Computed values

Calculations on a (0001)-oriented SrRhTeO6 surface in P-31c, No. 163 (outermost layer half a plane of Sr, subsurface 3 O) with r²SCAN yield a moment within spheres of topmost atoms (Rh) of 0.49 μB.
With r²SCAN, we obtain for the (10-10) surface of Zr6FeAl2 in P-62m (ending in Zr over Al) a moment within spheres of topmost atoms (Fe) of 1.35 μB.
Calculations on a (112)-oriented MgMnSe2 surface in P-4m2, No. 115 (outermost layer MgMnSe2, subsurface MgMnSe2) with r²SCAN+rVV10 yield a moment within spheres of topmost atoms (Mn) of 4.24 μB.
Calculations on a (110)-oriented GdAl surface in Cmcm, No. 63 (outermost layer Gd, subsurface Al) with r²SCAN yield a moment within spheres of topmost atoms (Gd) of 7.50 μB.
With r²SCAN+rVV10, we obtain for the (010) surface of K2MnP2S6 in P21/c (ending in K over S) a moment within spheres of topmost atoms (Mn) of 4.37 μB.
Calculations on the (001) surface of SrCr2(P2O7)2 in P-1 (ending in half a plane of SrCr over O) with r²SCAN+U yield a moment within spheres of topmost atoms (Cr) of 2.30 μB.
Calculations on a (100)-oriented Ho3FeB7 surface in Cmcm, No. 63 (outermost layer Ho3FeB7, subsurface Ho3FeB7) with r²SCAN (remark: 4f moments left out) yield a moment within spheres of topmost atoms (Fe) of 2.15 μB.
Calculations on the (001) surface of AlTi2O5 in Cmcm (ending in half a plane of AlO over O) with r²SCAN yield a moment within spheres of topmost atoms (Ti) of 0.28 μB.